1. C₁₀H₆AgNO₂ [C2/c, no. 15]: HSE calculated lowest direct bandgap 3.01 eV, calculated Eg (with SOC) 2.95 eV
2. Hg₃HfTe₂F₆ [P3̄m1, no. 164]: HSE calculated lowest direct bandgap 3.54 eV, calculated Eg (with SOC) 3.21 eV, calculated smallest same-k valence-to-conduction gap with SOC 3.37 eV
3. chalcopyrite Ga₀.₅Al₀.₅As: HSE calculated lowest direct bandgap 2.08 eV, calculated Eg (with SOC) 1.99 eV
4. RbFeP2O7 [P21/c]: HSE calculated lowest direct bandgap 4.04 eV